According to G0W0 from r2SCAN (with r2SCAN's spin-orbit coupling added), HfW2O8 (hafnium tungsten oxide) [C2/m] has a calculated Eg^dir (G0W0+SOC) of 5.49 eV and a calculated Eg,dir − Eg (G0W0+SOC) of 0.05 eV.
According to r2SCAN meta-GGA, NaBa16Cu31O32 (sodium barium copper oxide) [C2/m] has a K0 of 74 GPa.
According to r2SCAN meta-GGA, the (100) GeO5PV surface [P-1] has an ionization potential of 5.06 eV.
At the r2SCAN+rVV10 level, a (110)-oriented surface of Cs3InF6 (cesium indium fluoride) [Fm-3m] (remark: the crystal distorts in a learned potential) shows a semilocal EA of 1.36 eV and an IE (semilocal DFT) of 7.35 eV.
At the HSE06 hybrid DFT level, C2LiN4Sc [Pbcn] shows a calculated minimum direct energy gap of 4.21 eV.
According to r2SCAN meta-GGA, Ag2HgGeSe2S2 [Pc] has a cell volume per atom of 24.8 Å³/atom.
According to r2SCAN meta-GGA, a (001)-oriented surface of Sc4TiN4 (scandium titanium nitride) [I4/m] has a r²SCAN adsorption energy E_ads of molecularly adsorbed H2 of -0.08 eV.
At the r2SCAN+rVV10, against HSE06's band edges level, the point defect As_Te in CdBe4Te5 (cadmium beryllium telluride) [I-4m2] shows an ionisation energy of the defect's deepest level with respect to the closer band edge of 0.60 eV and an As acceptor binding energy measured from the VBM of 0.60 eV.
According to r2SCAN+rVV10, the (001) Ag2HgS3SiTe surface [Cm] (remark: may be polar) has a surface formation energy of 0.92 J/m².
At the r2SCAN meta-GGA level, Ba3Al2Ge3 (barium aluminum germanide) [Pnma] shows a crystal density of 4.80 g/cc, an energy above the convex hull of competing phases of 76 meV atom⁻¹, an atomisation energy per atom of 3.65 eV/atom and a total density of states (TDOS) at EF of 0.15 per eV per atom.
According to r2SCAN+rVV10, CdWN2 (cadmium tungsten nitride) [P6_3/mmc] has a calculated bandgap energy of 0.00 eV.
According to GGA-PBEsol, the (112) D8m Cr5Si3 surface (NSP calculation) has a surface formation energy of 2.78 J/m².